Computed values

| Compound | Space group | Method | Result |
|---|---|---|---|
| WTa2N3 | No. 189 | GGA-PBEsol | C33 653.4 GPa; C44 165.2 GPa |
| PdBaLiH3 | No. 194 | GGA-PBEsol | C33 119.6 GPa; C44 9.37 GPa; Γ-point frequency of the computational cell's topmost phonon branch 1501 cm-1; ν (Hill average) 0.306; polycrystalline longitudinal elastic wave velocity vl 3.768 km s⁻¹; S-wave velocity of the polycrystalline material 1.993 km s⁻¹ |
| Al2CuNi | No. 123 | GGA-PBEsol | C33 190.0 GPa; C44 117.6 GPa |
| ZnCo3Si5 | No. 156 | GGA-PBE | C33 185.5 GPa; C44 50.85 GPa |
| GaInCdSe4 | No. 82 | GGA-PBE | C33 41.98 GPa; C44 22.07 GPa; Γ-point frequency of the computational cell's topmost phonon branch 235.7 cm-1; formation energy referenced to the I-4 phases of CdGa2Se4 and CdIn2Se4 -0.124 meV/atom; ν (Hill average) 0.253; polycrystalline longitudinal elastic wave velocity vl 3.122 km s⁻¹ |
| CuSc3S3Te2 | No. 189 | GGA-PBE | C33 54.71 GPa; C44 0.89 GPa; Γ-point frequency of the computational cell's topmost phonon branch 367.3 cm-1; ν (Hill average) 0.451 |
| Ta3NbC4 | P4/mmm | GGA-PBE | C33 733.3 GPa; C44 184.5 GPa |
| AlZnSrSi2 | No. 156 | GGA-PBE | C33 91.44 GPa; C44 26.27 GPa; ν (Hill average) 0.296; polycrystalline longitudinal elastic wave velocity vl 5.075 km s⁻¹; S-wave velocity of the polycrystalline material 2.732 km s⁻¹; θD^el 321.2 K |